First-principles data

| crystal | system | functional | equilibrium length of the product's newly created Al-N bond [Å] |
|---|---|---|---|
| β-Si3N4(0001) with 6.0 NH2 and 6.0 NH per nm² | reaction N-H* + AlH3(NEtMe2) → N-AlH2(NEtMe2)* + H2 (first ligand exchange), 1.50 nm² cell | r2SCAN+rVV10 | 1.82 |